Crystal; Case; Functional; Remark; Closest Mo···H contact, Mo of the molecule to H of an inhibitor [Å]; Precursor Mo height relative to the top of the undisturbed layer (highest heavy atom) [Å]; net Bader charge on the adsorbed molecule [e]
a-SiO2 with an OH site density of 4.1 sites/nm²; "MoO2Cl2 adsorbed on a full inhibitor layer of octylphosphonic acid (bound by OctPO3H2 + OH* → PC8H18O3* + H2O; 4.1 per nm²), less one molecule per cell,, lateral cell area: 1.45 nm²"; r²SCAN+rVV10; "one patch of a glass that a learned potential made; the reference layer relaxed to a lower form; the slab has a lower form"; 3.07; 0.3; -0.01